At the DFT-r2SCAN level, ordered Ga₀.₇₅Al₀.₂₅Sb [P-4m2, No. 115] (remark: without LO-TO splitting) shows a top optical phonon of 334 cm⁻¹.
At the PET-OMat-S (machine-learned potential) level, HfTiCu [I4mm, No. 107] (remark: without LO-TO splitting) shows a top optical phonon of 242 cm⁻¹.
At the rVV10 level, ordered MoSSe₀.₅Te₀.₅ [Cm, No. 8] (biaxial ε_∥ = +1%, (100) plane) (remark: without LO-TO splitting) shows a top optical phonon of 398 cm⁻¹.
According to DFT-PBEsol, In3Si2Bi2 [C2/m] (remark: without LO-TO splitting) has a top optical phonon of 377 cm⁻¹.
At the DFT-r2SCAN level, B2Al2N3As [Cmm2] (remark: without LO-TO splitting) shows a top optical phonon of 893 cm⁻¹.
At the DFT-PBEsol level, Sc₃InO₆ [R-3, No. 148] (remark: without LO-TO splitting) shows a top optical phonon of 656 cm⁻¹.
According to SevenNet-0 (machine-learned potential), fluorite-type PtGa₂ [Fm-3m, No. 225] ([001] axis strained uniaxially by -1%) (remark: without LO-TO splitting) has a top optical phonon of 139 cm⁻¹.
At the DFT-PBEsol level, Na₂HfF₆ [P-31m, No. 162] (remark: without LO-TO splitting) shows a top optical phonon of 578 cm⁻¹.
According to DFT-PBEsol, Li₂HfBr₂I₄ [C2/m, No. 12] (remark: without LO-TO splitting) has a top optical phonon of 278 cm⁻¹.
At the DFT-PBEsol level, Y₂TiInN [P4/mmm, No. 123] (remark: without LO-TO splitting) shows a top optical phonon of 470 cm⁻¹.
At the DFT-HSE06 level, CdAlSiN3 [P21] (remark: without LO-TO splitting) shows a top optical phonon of 917 cm⁻¹.
At the DFT-PBEsol level, Ti₃Mo₂Si₂C₇ [R3m, No. 160] (biaxial ε_∥ = -0.75%, (0001) plane) (remark: without LO-TO splitting) shows a top optical phonon of 800 cm⁻¹.
At the DFT-r2SCAN level, Zr4BN3 [Pm-3m] (remark: without LO-TO splitting) shows a top optical phonon of 571 cm⁻¹.
According to PET-OMat-S (machine-learned potential), Mo₆RuCo [Pm-3, No. 200] (remark: without LO-TO splitting) has a top optical phonon of 275 cm⁻¹.
According to DFT-PBEsol, LiVO₃ [Cm, No. 8] (remark: without LO-TO splitting) has a top optical phonon of 1016 cm⁻¹.
According to SevenNet-l3i5 (machine-learned potential), Lu₂SnN [R-3m, No. 166] (remark: without LO-TO splitting) has a top optical phonon of 341 cm⁻¹.